Task: estimate the DFT-r2SCAN result for MgAlSi (Pnma, orthorhombic).
Answer: EFG tensor eigenvalue V_zz for Mg -0.49 ×10²¹ V/m², Mg quadrupolar asymmetry parameter η_Q 0.55, magnitude of the Mg quadrupole coupling constant 2.37 MHz, highest Mg NQR frequency 0.675 MHz, EFG tensor eigenvalue V_zz for Al 0.36 ×10²¹ V/m² and Al quadrupolar asymmetry parameter η_Q 0.38